RhAsS [#198], 300 K by r2SCAN -> median free path (heat carriers) 140 nm, median speed (heat carriers) 3.4 km/s, median lifetime (heat carriers) 34 ps
RuIn3 [P42/mnm], at 300 K by r2SCAN -> median free path (heat carriers) 50 nm, median speed (heat carriers) 2.1 km/s, median lifetime (heat carriers) 22 ps
ZnCr2Te4 [#227], 600 K by r2SCAN+rVV10 -> median free path (heat carriers) 66 nm, median speed (heat carriers) 2.0 km/s, median lifetime (heat carriers) 28 ps
CsCl-type KBr, 300 K by r2SCAN+rVV10 -> median free path (heat carriers) 5.9 nm, median speed (heat carriers) 1.9 km/s, median lifetime (heat carriers) 3.1 ps
Nd2Te3 [#62], 300 K by r2SCAN+rVV10 -> median free path (heat carriers) 16 nm, median speed (heat carriers) 1.6 km/s, median lifetime (heat carriers) 9.8 ps
AgMg2InTe4 [#121], 300 K by r2SCAN+rVV10 -> median free path (heat carriers) 78 nm, median speed (heat carriers) 1.6 km/s, median lifetime (heat carriers) 48 ps
Ca4As2Se [#227], 600 K by r2SCAN+rVV10 -> median free path (heat carriers) 23 nm, median speed (heat carriers) 2.0 km/s, median lifetime (heat carriers) 10 ps
SrRuVO6 [P3], at 300 K by r2SCAN -> median free path (heat carriers) 21 nm, median speed (heat carriers) 2.9 km/s, median lifetime (heat carriers) 7.5 ps
BaNiCr2O8 [#148], 600 K by r2SCAN+U -> median free path (heat carriers) 7.4 nm, median speed (heat carriers) 2.3 km/s, median lifetime (heat carriers) 2.7 ps
raspite (PbWO4) [#14], 300 K by r2SCAN -> median free path (heat carriers) 8.8 nm, median speed (heat carriers) 1.5 km/s, median lifetime (heat carriers) 6.7 ps
Tm2CuB4O10 [#14], 600 K by r2SCAN -> median free path (heat carriers) 26 nm, median speed (heat carriers) 3.4 km/s, median lifetime (heat carriers) 7.4 ps
MgMnIn4Se8 [#160], 600 K by r2SCAN+rVV10 -> median free path (heat carriers) 49 nm, median speed (heat carriers) 2.2 km/s, median lifetime (heat carriers) 18 ps